Simulation summary

α-quartz BeF2 | DFT (r2SCAN) | magnetization M: 0.0 μB per atom
Li5Ni3Ti2O10 in No. 2 | r2SCAN+U (remark: the magnetic order is undecided) | magnetization M: 0.2 μB per atom
PbCd2O4 in No. 55 | DFT (r2SCAN) | magnetization M: 0.0 μB per atom
ZrCuGeAs in No. 129 | DFT (r2SCAN) | magnetization M: 0.0 μB per atom
Hf4Ru12C3 in No. 123 | DFT (r2SCAN) (remark: the magnetic order is undecided) | magnetization M: 0.0 μB per atom
SrZrSe3 in No. 62 | r2SCAN+rVV10 | magnetization M: 0.0 μB per atom
FeGe3 in No. 2 | DFT (r2SCAN) | magnetization M: 0.0 μB per atom
SrLuCuS3 in No. 63 | DFT (r2SCAN) | magnetization M: 0.0 μB per atom